Calculated properties

Q: What does r2SCAN give for Cd substituting for Ti in TiSi2 (space group P3212) (1 in 9)?
A: The density of states within about 0.4 eV of the Fermi level is 0.351 states/eV per atom.

Task: estimate the r2SCAN result for an Ag atom occupying a Ni lattice site (site 2 of 2) in hexagonal Ni$_{6}$ZnSn (space group No. 187) (1 in 18).
Answer: density of states within about 0.4 eV of the Fermi level 0.828 states/eV per atom and largest spin moment on one atom 0.340 μB

Task: estimate the HISS result for monoclinic TaW$_{3}$Mo$_{3}$N$_{7}$ (space group No. 8).
Answer: density of states within about 0.4 eV of the Fermi level 0.388 states/eV per atom

Task: estimate the HSE06 result for As substituting for Sn in Fe3SnC (space group Pm-3m) (1 in 8).
Answer: density of states within about 0.4 eV of the Fermi level 0.193 states/eV per atom

Task: estimate the optB88-vdW result for a neutral Nb-on-W antisite in Nb2WCrC2 (space group P4mm) (24-atom cell).
Answer: density of states within about 0.4 eV of the Fermi level 0.502 states/eV per atom

Task: estimate the r2SCAN+SOC result for a Pt atom occupying a Hf lattice site in rock-salt HfN (space group No. 225) (1 in 16).
Answer: density of states within about 0.4 eV of the Fermi level 0.282 states/eV per atom

Task: estimate the HSE12s result for an Al atom occupying a Ti lattice site (6-fold site) in Ti$_{3}$C$_{2}$Si MAX phase (1 in 24).
Answer: density of states within about 0.4 eV of the Fermi level 0.248 states/eV per atom

Q: What does PBEsol give for a Ge atom occupying a Si lattice site (4-fold site) in tetragonal ThRuSi$_{3}$ (space group No. 107) (1 in 15)?
A: The density of states within about 0.4 eV of the Fermi level is 0.391 states/eV per atom.

Task: estimate the r2SCAN+rVV10 result for tetragonal NbRuNiAl (space group No. 119).
Answer: density of states within about 0.4 eV of the Fermi level 0.609 states/eV per atom

Task: estimate the vdW-DF3-opt2 result for hexagonal CaCo$_{2}$In$_{9}$ (space group No. 191).
Answer: density of states within about 0.4 eV of the Fermi level 0.390 states/eV per atom

Q: What does HSE06 give for a neutral V-on-Pd antisite (next to 8 Pd, 3 Pt and 1 V) in VPt2Pd6 (space group Fmmm) (27-atom cell)?
A: The density of states within about 0.4 eV of the Fermi level is 0.633 states/eV per atom.

Q: What does r2SCAN+D3(BJ) give for a neutral vacant Zr site in tetragonal ZrVPt$_{6}$ (space group No. 123) (32-atom cell)?
A: The density of states within about 0.4 eV of the Fermi level is 0.699 states/eV per atom, the spin polarisation near the Fermi level is 32.67 % and the largest spin moment on one atom is 1.542 μB.

Task: estimate the PBEsol result for triclinic Ba$_{3}$Zn$_{3}$Ga (space group No. 2).
Answer: density of states within about 0.4 eV of the Fermi level 0.824 states/eV per atom

Q: What does HISS give for a Cd atom occupying an Au lattice site in orthorhombic LaYAuSi$_{3}$ (space group No. 69) (1 in 4)?
A: The density of states within about 0.4 eV of the Fermi level is 0.267 states/eV per atom.

Task: estimate the HSE06 result for a neutral Ba interstitial in tetragonal BaLa$_{4}$ (space group No. 139) (25-atom cell).
Answer: density of states within about 0.4 eV of the Fermi level 1.144 states/eV per atom

Q: What does r2SCAN give for a neutral Zn vacancy (8-fold site) in SrMg6Zn4 (space group P-6m2) (33-atom cell)?
A: The density of states within about 0.4 eV of the Fermi level is 0.382 states/eV per atom.